Computed values

α′-Ga$_{2}$S$_{3}$ (space group Cc, #9) / r2SCAN, harmonic / highest Γ-point phonon frequency including LO-TO splitting: 432 cm-1 [lab value: Ga2S3 (γ, F-43m): zone-centre LO phonon = 10.8 THz, or 360 cm⁻¹ (298 K, infrared reflectivity)]
NaI (space group Fm-3m, #225) / B3LYP / highest Γ-point phonon frequency including LO-TO splitting: 160 cm-1 / longitudinal optical phonon frequency at the Γ point: 160 cm-1 [lab value: zone-centre LO phonon = 181 cm⁻¹ (infrared reflectivity oscillator fit)]
double perovskite Cs2NaFeCl6 (space group Fm-3m) / PBE0 / highest Γ-point phonon frequency including LO-TO splitting: 293 cm-1
NaCl-type CaSe / r2SCAN+rVV10 / highest Γ-point phonon frequency including LO-TO splitting: 269 cm-1 / longitudinal optical phonon frequency at the Γ point: 269 cm-1 [lab value: zone-centre LO phonon = 220 cm⁻¹]
CaF$_{2}$ (space group Fm-3m, #225) / r2SCAN0 / highest Γ-point phonon frequency including LO-TO splitting: 487 cm-1 / longitudinal optical phonon frequency at the Γ point: 487 cm-1 [lab value: zone-centre LO phonon = 468 cm⁻¹ (fluorite, 200 K)]
spinel ZnCr$_{2}$O$_{4}$ / GGA-PBEsol / highest Γ-point phonon frequency including LO-TO splitting: 668 cm-1
Sc3CrO6 (space group R-3) / r2SCAN+U (remark: with HSE06's ε∞) / highest Γ-point phonon frequency including LO-TO splitting: 756 cm-1
scheelite SrWO$_{4}$ (space group I4$_{1}$/a, #88) / HSEsol / highest Γ-point phonon frequency including LO-TO splitting: 965 cm-1